First-principles data

According to r2SCAN+rVV10, orthorhombic Na$_3$TlAs$_2$ (space group Ibam) has an electron density of states mass of 0.22 m_e, an effective density of conduction states at 300 K of 2.5e+18 per cm³, a distance to the next conduction band of 0.12 eV, a hole mass of 1.3 m_e, a hole density of states mass of 3.3 m_e and an effective density of valence states at 300 K of 1.5e+20 per cm³.
At the r2SCAN+U level, monoclinic Fe$_2$P$_5$O$_{15}$ (space group Pc) shows a mean Bader basin volume (Fe) of 8.9 Å³, a mean Bader basin volume (P) of 2.8 Å³ and a mean Bader basin volume (O) of 15.8 Å³.
According to r²SCAN, orthorhombic LaMgPdZn₂ intermetallic (space group Imm2) has a resistivity times mean free path along worst axis of 13.3 ×10⁻¹⁶ Ω m².
At the r²SCAN level, KCo2As2 (space group I4/mmm) shows a resistivity times mean free path along worst axis of 119 ×10⁻¹⁶ Ω m².
According to r²SCAN, orthorhombic YNiIn$_2$ (space group Cmcm) has an elastic constant (C44) of 55.8 GPa, an elastic constant (C55) of 81.9 GPa and an elastic constant (C66) of 38.9 GPa.
At the HSE level, trigonal BaMoAsO$_6$ (space group P312) shows a computed least direct gap of 2.37 eV.
At the r²SCAN level, orthorhombic Nb$_3$Rh$_2$Ir$_3$ (space group Pmmm) shows a resistivity times mean free path along worst axis of 12.8 ×10⁻¹⁶ Ω m².
At the r²SCAN level, tetragonal Y$_5$GaAl$_2$ (space group I4/mcm) shows an energy of formation of -0.43 eV per atom.
At the r²SCAN level, monoclinic La$_2$ScAlO$_6$ (space group P2$_1$/c) shows a volume of 12.1 Å³ per atom.
According to r²SCAN, monoclinic Y$_4$SnSeS$_2$ (space group P2/m) has a states at the Fermi level per eV per atom of its element (Y 4d) of 0.51, a states at the Fermi level per eV per atom of its element (Sn 5s) of 0.002, a states at the Fermi level per eV per atom of its element (Sn 5p) of 0.23, a states at the Fermi level per eV per atom of its element (Se 4p) of 0.074 and a states at the Fermi level per eV per atom of its element (S 3p) of 0.056.
According to r²SCAN, monoclinic RuSbAs (space group P2$_1$/c) has a computed least direct gap of 0.70 eV and a computed band gap with spin-orbit coupling of 0.37 eV.
At the r2SCAN+rVV10 level, monoclinic AuTa$_2$Se$_6$ (space group C2/m) shows a states at the Fermi level per eV per atom of its element (Au 5d) of 0.29, a states at the Fermi level per eV per atom of its element (Ta 5d) of 0.43 and a states at the Fermi level per eV per atom of its element (Se 4p) of 0.24.